## Fe₅Co₅PtNi (Imm2, orthorhombic), under biaxial strain of -0.5% in the (001) plane
PBEsol results
DOS within ~0.4 eV of EF: 0.870 states/eV per atom
spin polarisation near the Fermi level: -58.32 %
largest atomic spin magnetic moment: 2.878 μB
strain energy Es: 0.189 meV per atom
mean in-plane stress σ∥ (positive = tensile): -0.521 GPa